Computed values

With r2SCAN+rVV10, we obtain for CaSbTe2 (space group P4/mmm) a ρλ figure of merit along the worst transport axis of 14.6 ×10⁻¹⁶ Ω m².
With r2SCAN, we obtain for Zr2Ir2Sn (space group P4/mbm) a ρλ figure of merit along the worst transport axis of 38.1 ×10⁻¹⁶ Ω m².
With r2SCAN, we obtain for SrAg2Zn2 (space group P4/nmm) a ρλ figure of merit along the worst transport axis of 20.1 ×10⁻¹⁶ Ω m².
Calculations on Li4MgPt2Al (space group P-4m2) with r2SCAN yield a ρλ figure of merit along the worst transport axis of 15.4 ×10⁻¹⁶ Ω m².